DFT results

aminated monoclinic HfO2(001) with 3.8 × 10¹⁴ cm⁻² bridging NH2 and 3.8 × 10¹⁴ cm⁻² bridging OH, reaction N-H* + SiMe3(NMe2) → N-SiMe3* + HNMe2 (SiMe3(NMe2) = (dimethylamino)trimethylsilane), 1.06 nm² cell
functional: r2SCAN+rVV10
remark: the slab has a lower form
qB(reacting H, TS) from Bader charge analysis: 0.50 e
qB(reacting Si, TS) from Bader charge analysis: 2.94 e

clean tungsten (110) surface, reaction C2H5O* + H2O → EtOH + OH* at a full inhibitor layer of ethanol (bound by EtOH → C2H5O* + ½ H2; 6.7 per nm²), 1.48 nm² cell
functional: r2SCAN+rVV10
qB(reacting H, TS) from Bader charge analysis: 0.64 e

clean copper (111) surface, reaction CF3COOH → O2CCF3* + H*, 0.88 nm² cell
functional: r2SCAN+rVV10
qB(reacting H, TS) from Bader charge analysis: 0.08 e

TiN(111) covered by a complete O layer continuing the N sublattice, with H on one third of the O atoms, reaction O-H* + MoCl5 → O-MoCl4* + HCl at a full inhibitor layer of trimethoxy(propyl)silane (bound by Si(nPr)(OMe)3 + H* → SiC5H13O2* + CH4O; 1.8 per nm²), less one molecule per cell,, 1.62 nm² cell
functional: r2SCAN+rVV10
qB(reacting H, TS) from Bader charge analysis: 0.41 e
qB(reacting Mo, TS) from Bader charge analysis: 1.74 e
qB(reacting Cl, TS) from Bader charge analysis: -0.37 e

Cu2O(100) with 5.6 bridging OH per nm² (a model of copper's native oxide), reaction O-H* + RuO4 → O* and (RuO4·H)*, 1.43 nm² cell
functional: r2SCAN+rVV10
qB(reacting H, TS) from Bader charge analysis: 0.63 e

amorphous WO3 with 4.1 OH/nm² (model of the native oxide on W), reaction O-H* + MoO2Cl2 → O-MoO2Cl* + HCl at a full inhibitor layer of acetic acid (bound by AcOH + OH* → C2H3O2* + H2O; 3.4 per nm²), 1.46 nm² cell
functional: r2SCAN+rVV10
remark: an unconfirmed saddle; one patch of a glass that a learned potential made
qB(reacting H, TS) from Bader charge analysis: 0.49 e
qB(reacting Mo, TS) from Bader charge analysis: 2.57 e
qB(reacting Cl, TS) from Bader charge analysis: -0.48 e

NH2/NH-terminated amorphous Si3N4 (4.3 NH2/nm², 4.3 NH/nm²), reaction N-H* + MoCl5 → N-MoCl4* + HCl at a full inhibitor layer of 1,2-ethanedithiol (bound by ethanedithiol + NH2* → C2H5S2* + NH3; 3.4 per nm²), less one molecule per cell,, 1.16 nm² cell
functional: r2SCAN+rVV10
remark: an unconfirmed saddle; one patch of a glass that a learned potential made; the reference layer relaxed to a lower form; the slab has a lower form
qB(reacting H, TS) from Bader charge analysis: 0.45 e
qB(reacting Mo, TS) from Bader charge analysis: 2.07 e
qB(reacting Cl, TS) from Bader charge analysis: -0.73 e

amorphous TiO2 with 4.1 OH/nm², reaction O-H* + Ru(EtCp)2 → O-Ru(EtCp)* + EtCpH (Ru(EtCp)2 = bis(ethylcyclopentadienyl)ruthenium) at a full inhibitor layer of butanethiol (bound by BuSH + OH* → C4H9S* + H2O; 2.7 per nm²), less one molecule per cell,, 1.46 nm² cell
functional: r2SCAN+rVV10
remark: one patch of a glass that a learned potential made
qB(reacting H, TS) from Bader charge analysis: 0.52 e
qB(reacting Ru, TS) from Bader charge analysis: 0.78 e
qB(reacting C, TS) from Bader charge analysis: -0.18 e